Simulation summary

Calculations on YTeH (P-6m2) (-1.2% uniaxial strain along [0001]) with HSE06 hybrid DFT yield a calculated lowest direct band-gap energy E_dir of 2.206 eV.
Calculations on Bi2Ba5OTe (P4/mmm) with PBEsol+D3(BJ) yield a calculated lowest direct band-gap energy E_dir of 0.392 eV.
Calculations on PtSBr2 (P21/m) (-1% (100) biaxial strain) with HSE06 hybrid DFT yield a calculated lowest direct band-gap energy E_dir of 2.244 eV.
Calculations on SnPb4SSe4 (R3m) with r2SCAN meta-GGA yield a calculated lowest direct band-gap energy E_dir of 0.414 eV.
With DFT (PBEsol), we obtain for magnesium nitride (R-3c) (under 16 GPa pressure) a calculated lowest direct band-gap energy E_dir of 1.825 eV. When Mg3N2 (anti-bixbyite, Ia-3) at ambient pressure is measured, the band gap is 2.8 eV.
With HSE06 hybrid DFT, we obtain for ordered BaS0.5Te0.5 (P4/mmm) a calculated lowest direct band-gap energy E_dir of 2.552 eV.
With r2SCAN meta-GGA, we obtain for cadmium sulfide (R3m) a calculated lowest direct band-gap energy E_dir of 1.612 eV. As measured, CdS (P63mc) has a band gap of 2.4 eV (bulk).
Calculations on ScAlN2 (P-4m2) (+2% biaxial strain in the (001) plane) with HSE06 hybrid DFT yield a calculated lowest direct band-gap energy E_dir of 4.114 eV.
With HSE06 hybrid DFT, we obtain for GaHg2CuSe4 (I-4) ([110]–[001] shear strain: +0.75%) a calculated lowest direct band-gap energy E_dir of 0.458 eV.
With vdW-DF2, we obtain for ZnCd2S3 (Cmc21) a calculated lowest direct band-gap energy E_dir of 1.185 eV.
With HSE06 hybrid DFT, we obtain for ordered AlP0.8Sb0.2 (Cm) a calculated lowest direct band-gap energy E_dir of 1.421 eV.
Calculations on Na2CuBi (Cmcm) with HISS yield a calculated lowest direct band-gap energy E_dir of 1.237 eV and a hole conductivity effective mass (directional harmonic mean) of 0.401 m0.
With DD-PBE0, we obtain for BiSF (P63mc) a calculated lowest direct band-gap energy E_dir of 2.804 eV.
With HLE16, we obtain for GaCdCuS3 (Cm) (+3% (001) biaxial strain) a calculated lowest direct band-gap energy E_dir of 1.257 eV.
With HSE06 hybrid DFT, we obtain for SnCuY3S7 (P63) (ε_biax = +3% in the (0001) plane, all other strains zero) a calculated lowest direct band-gap energy E_dir of 2.648 eV.
Calculations on Al2Ga3BAs6 (P3m1) (ε_biax = +1.6% in the (0001) plane, all other strains zero) with CAM-B3LYP yield a calculated lowest direct band-gap energy E_dir of 3.166 eV, a strain energy of 6.771 meV atom⁻¹ and an average in-plane stress (σ_xx + σ_yy)/2 (tensile > 0) of 3.070 GPa.
Calculations on KLaHf2O6 (P4/mmm) (on the lattice of KLaTi2O6) with HSE06 hybrid DFT yield a calculated lowest direct band-gap energy E_dir of 5.229 eV.
Calculations on PbSiO4 (P2/c) with M05 yield a calculated lowest direct band-gap energy E_dir of 3.545 eV.
With SOGGA11, we obtain for Cd2CaRb2Te4 (C2/m) (in the Cs2CaCd2Te4 lattice) a calculated lowest direct band-gap energy E_dir of 1.978 eV.
Calculations on Ag2SiS3 (Cc) (at 8 GPa) with HSE06 hybrid DFT yield a calculated lowest direct band-gap energy E_dir of 3.020 eV.
With RS-DDH, we obtain for BaSWO6 (P3) a calculated lowest direct band-gap energy E_dir of 5.840 eV.
With HSE06 hybrid DFT, we obtain for LiBrF2 (R-3m) a calculated lowest direct band-gap energy E_dir of 2.505 eV.
Calculations on SnSi3O8 (Pmmm) with DD-r²SCANH yield a calculated lowest direct band-gap energy E_dir of 6.893 eV.
Calculations on wolframite-type indium tantalate with HISS yield a calculated lowest direct band-gap energy E_dir of 6.391 eV.
Calculations on K2O (Pnma) with MS-B86bl yield a calculated lowest direct band-gap energy E_dir of 2.296 eV.
Calculations on AlGa2InP4 (P-42m) (ε_biax = +1% in the (001) plane, all other strains zero) with DD-r²SCANH yield a calculated lowest direct band-gap energy E_dir of 2.153 eV.
Calculations on Ga3Al2Sb5 (Imm2) with DD-RSH-CAM yield a calculated lowest direct band-gap energy E_dir of 1.249 eV. As measured, Al0.4Ga0.6Sb (alloy, F-43m) has a band gap of 1.16 eV (300 K, cast ingot, p-type 8.6e17 to 2.8e18 cm-3, optical).
With GW (G₀W₀@HSE06), we obtain for BaNaTeF (P4/nmm) a calculated lowest direct band-gap energy E_dir of 4.483 eV.
Calculations on FrKI2 (R-3m) (+3% biaxial strain in the (0001) plane, other dimensions held) with BEEF-vdW yield a calculated lowest direct band-gap energy E_dir of 3.442 eV.
With DD-r²SCANH+SOC, we obtain for CdSiBr6 (R-3) a calculated lowest direct band-gap energy E_dir of 2.794 eV.
Calculations on ordered AlP0.2Sb0.8 (R3m) with HSE06 hybrid DFT yield a calculated lowest direct band-gap energy E_dir of 0.931 eV.
Calculations on NaKGe2H6 (Pm) with SCAN0 yield a calculated lowest direct band-gap energy E_dir of 3.784 eV.